Task: estimate the vdW-DF2 result for a slab cut parallel to the (0001) plane of nickel (Ni) (thickness ≈ 10 Å, Au substituted for the outermost Ni).
Answer: density of states within about 0.2 eV of the Fermi energy 1.242 states/eV per atom, spin polarization P close to the Fermi level -75.11 % and largest atomic spin magnetic moment 0.650 μB

Task: estimate the optB88-vdW result for a (100) slab of VNbO4 (No. 44) (film thickness 8.0 Å) (remark: doubtful).
Answer: density of states within about 0.2 eV of the Fermi energy 0.207 states/eV per atom and spin polarization P close to the Fermi level 99.98 %